Calculated properties

Formula & System & Theory & Remark & Mean optical permittivity \\
\hline
P42/nmc tetragonal HfO$_2$, Pr on 6.25% of cation sites, compensating O vacancies on 1.56% of O sites & stress-free, Hf$_{30}$Pr$_2$O$_{63}$ SQS supercell, one configuration & r²SCAN & not checked against measurements; the tetragonal cell is distorted, and is tetragonal only on average; the cell is held, and may deform if free & 4.66 \\
Al–Ti co-doped polar o-phase HfO$_2$ (Pca2_1) with Al on 6.25% and Ti on 3.12% of cation sites, compensated by vacancies on 1.56% of O sites & stress-free, Hf$_{29}$Al$_2$TiO$_{63}$ SQS supercell, one configuration & HSE & not checked against measurements & 4.37 \\
monoclinic ZrO$_2$ of space group P21/c doped with La (3.12% of cation sites) and Al (3.12% of cation sites), compensated by vacancies on 1.56% of O sites & stress-free, Zr$_{30}$LaAlO$_{63}$ SQS supercell, one configuration & HSE & not checked against measurements & 4.46 \\
Hf$_{0.75}$Zr$_{0.25}$O$_2$ with the monoclinic P21/c structure, La acceptors on 12.5% of the cation sublattice, O-site vacancies (3.12%) providing charge compensation & stress-free, Hf$_{21}$Zr$_7$La$_4$O$_{62}$ SQS supercell, one configuration & DFT-LDA & not checked against measurements & 4.99 \\
polar orthorhombic HfO$_2$ (space group 29) with cation-site Y at 6.25% and compensating O vacancies on 1.56% of the O sublattice & stress-free, Hf$_{30}$Y$_2$O$_{63}$ SQS supercell, one configuration & HSE & not checked against measurements & 4.36 \\
Hf$_{0.5}$Zr$_{0.5}$O$_2$ with the monoclinic P21/c structure, Al acceptors on 12.5% of the cation sublattice, O-site vacancies (3.12%) providing charge compensation & ε$_{xx}$ = ε$_{yy}$ = +2% referred to the polar phase's (111) plane, this phase's own lowest-energy orientation, one SQS realization, Hf$_{14}$Zr$_{14}$Al$_4$O$_{62}$ & GGA-PBEsol & not checked against measurements & 5.07 \\
t-Hf$_{0.5}$Zr$_{0.5}$O$_2$ (space group P42/nmc) co-doped with 3.12% Al and 3.12% Y on cation sites plus 1.56% compensating V_O per O site & stress-free, Hf$_{15}$Zr$_{15}$AlYO$_{63}$ SQS supercell, one configuration & r2SCAN+rVV10 & not checked against measurements; the tetragonal cell is distorted, and is tetragonal only on average & 4.82 \\
HfO$_2$ with the monoclinic P21/c structure and dual cation substitution by Al (6.25%) and V (6.25%) & stress-free, Hf$_{28}$Al$_2$V$_2$O$_{64}$ SQS supercell, one configuration & r²SCAN & not checked against measurements & 4.70 \\
HfO$_2$ with the monoclinic P21/c structure, Al acceptors on 6.25% of the cation sublattice, O-site vacancies (1.56%) providing charge compensation & stress-free, Hf$_{30}$Al$_2$O$_{63}$ SQS supercell, one configuration & GGA-PBEsol & not checked against measurements & 4.84 \\
ZrO$_2$ with the monoclinic P21/c structure, Mn acceptors on 3.12% of the cation sublattice, O-site vacancies (1.56%) providing charge compensation & stress-free, Zr$_{31}$MnO$_{63}$ SQS supercell, one configuration & DFT-LDA & not checked against measurements & 5.33 \\
P42/nmc tetragonal HfO$_2$, Gd on 6.25% of cation sites, compensating O vacancies on 1.56% of O sites & stress-free, Hf$_{30}$Gd$_2$O$_{63}$ SQS supercell, one configuration & HSE & not checked against measurements; the tetragonal cell is distorted, and is tetragonal only on average; the cell is held, and may deform if free & 4.38 \\
monoclinic (P21/c) HfO2 with Er on 6.25% of the cation sites and compensating vacancies on 1.56% of the O sites & stress-free, one quasi-random Hf30Er2O63 cell & HSE & not checked against measurements & 4.20 \\
tetragonal ZrO$_2$:La,Ta (P42/nmc, 3.12% La and 3.12% Ta relative to all cations) & stress-free, Zr$_{30}$LaTaO$_{64}$ SQS supercell, one configuration & HSE & not checked against measurements & 4.72 \\
La-doped m-ZrO$_2$ (P21/c, 6.25% cation substitution, 1.56% of O sites vacant for charge compensation, dopants filling successive cation planes normal to the polar-phase c axis) & no applied stress or strain, modeled with a Zr$_{30}$La$_2$O$_{63}$ cell & GGA-PBEsol & not checked against measurements & 5.26 \\
polar orthorhombic (Pca21) HfO$_2$ with 6.25% Si on the cation sites, the dopants filling adjacent cation planes in turn, normal to the b axis & no applied stress or strain, modeled with a Hf$_{30}$Si$_2$O$_{64}$ cell & r²SCAN & not checked against measurements; the polar phase is strongly distorted & 4.59 \\
P42/nmc tetragonal ZrO$_2$ containing 6.25% germanium on the metal sites & ε$_{xx}$ = ε$_{yy}$ = -3% referred to the polar phase's (111) plane, this phase's own lowest-energy orientation, one SQS realization, Zr$_{30}$Ge$_2$O$_{64}$ & r²SCAN & not checked against measurements; the tetragonal cell is distorted, and is tetragonal only on average & 4.93 \\
P42/nmc tetragonal HfO$_2$ containing 6.25% carbon on the metal sites & stress-free, Hf$_{30}$C$_2$O$_{64}$ SQS supercell, one configuration & r2SCAN+rVV10 & not checked against measurements; the tetragonal cell is distorted, and is tetragonal only on average; the cell is held, and may deform if free & 4.61 \\
monoclinic (P21/c) HfO2 with In on 6.25% of the cation sites and Ta on 6.25% of the cation sites & stress-free, one quasi-random Hf28In2Ta2O64 cell & HSE & not checked against measurements & 4.31 \\
La–Ce co-doped polar o-phase HfO$_2$ (Pca2_1) with La on 6.25% and Ce on 3.12% of cation sites, compensated by vacancies on 1.56% of O sites & stress-free, Hf$_{29}$La$_2$CeO$_{63}$ SQS supercell, one configuration & r²SCAN & not checked against measurements & 4.76 \\
Sn-doped polar orthorhombic HfO$_2$ (Pca2₁) with Sn on 18.8% of cation sites & stress-free, Hf$_{26}$Sn$_6$O$_{64}$ SQS supercell, one configuration & GGA-PBEsol & not checked against measurements & 5.14 \\
polar orthorhombic HfO$_2$ (space group 29) with cation-site Sm at 12.5% and compensating O vacancies on 3.12% of the O sublattice & stress-free, Hf$_{28}$Sm$_4$O$_{62}$ SQS supercell, one configuration & GGA-PBEsol & not checked against measurements & 5.02 \\
P42/nmc tetragonal HfO$_2$ containing 6.25% cerium on the metal sites & ε$_{xx}$ = ε$_{yy}$ = -3% referred to the polar phase's (111) plane, this phase's own lowest-energy orientation, one SQS realization, Hf$_{30}$Ce$_2$O$_{64}$ & DFT-LDA & not checked against measurements; the tetragonal cell is distorted, and is tetragonal only on average & 5.18 \\
tetragonal (P42/nmc) ZrO2 with La on 12.5% of the cation sites and compensating vacancies on 3.12% of the O sites, with the dopants clustered on neighbouring sites & no applied stress or strain, modeled with a Zr$_{28}$La$_4$O$_{62}$ cell & r²SCAN & not checked against measurements; the tetragonal cell is distorted, and is tetragonal only on average & 4.93 \\
tetragonal ZrO$_2$:Al,Ta (P42/nmc, 12.5% Al and 12.5% Ta relative to all cations) & stress-free, Zr$_{24}$Al$_4$Ta$_4$O$_{64}$ SQS supercell, one configuration & r2SCAN+rVV10 & not checked against measurements; the tetragonal cell is distorted, and is tetragonal only on average; the cell is held, and may deform if free & 4.91 \\